SiC [F-43m], interstitial He at the C core of the Lomer edge dislocation, Burgers vector 1/2⟨110⟩, line along ⟨110⟩, glide plane (001), core structure: 5/7 ring, one defect per 12.3 Å of line | DFT-r2SCAN (remark: this method missed its lab check in Si; the crystal between the cell's cores is strongly sheared) | binding energy to the dislocation (positive if they attract, Fermi level 0.34 eV above the valence band): 1.50 eV | binding energy to the dislocation (positive if they attract, Fermi level 1.66 eV above the valence band): 1.50 eV
cubic Ge (germanium) [#227], C on an interstitial site at the Shockley partial with a 30° angle between Burgers vector and dislocation line, Burgers vector 1/6⟨112⟩, line along ⟨110⟩, glide plane (111), core structure: glide set, with its core atoms paired along the line, one defect per 16.1 Å of line | DFT-r2SCAN (remark: this method missed its lab check in Si) | binding energy to the dislocation (positive if they attract, Fermi level 0.09 eV above the valence band): 1.57 eV | binding energy to the dislocation (positive if they attract, Fermi level 0.23 eV above the valence band): 1.79 eV
cubic AlSb (aluminium antimonide) [#216], substitutional Ge on the Al site at the Sb-core 90° Shockley partial, Burgers vector 1/6⟨112⟩, line along ⟨110⟩, glide plane (111), core structure: glide set, with the double-period reconstruction, one defect per 17.5 Å of line | DFT-r2SCAN (remark: this method missed its lab check in Si; includes the potential of a charged line, which depends on the cell) | binding energy to the dislocation (positive if they attract, Fermi level 0.31 eV above the valence band): -0.03 eV | binding energy to the dislocation (positive if they attract, Fermi level 0.77 eV above the valence band): 1.05 eV
cubic Si (elemental silicon) [#227], Ga on an interstitial site at the Shockley partial with a 90° angle between Burgers vector and dislocation line, Burgers vector 1/6⟨112⟩, line along ⟨110⟩, glide plane (111), core structure: glide set, with the single-period reconstruction, one defect per 15.4 Å of line | HSE06 on r2SCAN geometries (remark: the same calculation in r2SCAN missed its lab check; the clean core has a lower form, which was corrected for) | binding energy to the dislocation (positive if they attract, Fermi level at mid-gap, charge 0 at the core and +1 in the bulk): 0.97 eV | binding energy to the dislocation (positive if they attract, charge +1): 0.92 eV
cubic Ta (elemental tantalum) [#229], nitrogen interstitial at a 71° mixed dislocation with Burgers vector b = 1/2⟨111⟩, Burgers vector 1/2⟨111⟩, line along ⟨111⟩, glide plane (110), one defect per 8.5 Å of line | RPBE on PBEsol geometries (remark: the same calculation in r2SCAN missed its lab check) | binding energy to the dislocation (positive if they attract): 0.30 eV
GaSb [F-43m], interstitial O at the Sb core of the 90° Shockley partial, Burgers vector 1/6⟨112⟩, line along ⟨110⟩, glide plane (111), core structure: glide set, with the double-period reconstruction, one defect per 17.3 Å of line | HSE06 on r2SCAN geometries (remark: the same calculation in r2SCAN missed its lab check in Si; an electronic state is unsure) | binding energy to the dislocation (positive if they attract, Fermi level 0.1 eV above the valence band): 0.72 eV | binding energy to the dislocation (positive if they attract, Fermi level 0.58 eV above the valence band): 0.92 eV
GaAs [F-43m], Ge on As's site at the As core of the 90° Shockley partial, Burgers vector 1/6⟨112⟩, line along ⟨110⟩, glide plane (111), core structure: glide set, with the double-period reconstruction, one defect per 16.0 Å of line | HSE06 on r2SCAN geometries (remark: the same calculation in r2SCAN missed its lab check in Si; includes the potential of a charged line, which depends on the cell) | binding energy to the dislocation (positive if they attract, charge -1): 0.95 eV
cubic Pt (platinum) [#225], substitutional Fe (Pt site) at the 1/2⟨110⟩ dislocation of 60° character, Burgers vector 1/2⟨110⟩, line along ⟨110⟩, glide plane (111), one defect per 8.3 Å of line | DFT-PBEsol (remark: the same calculation in r2SCAN missed its lab check in other metals) | binding energy to the dislocation (positive if they attract): 0.03 eV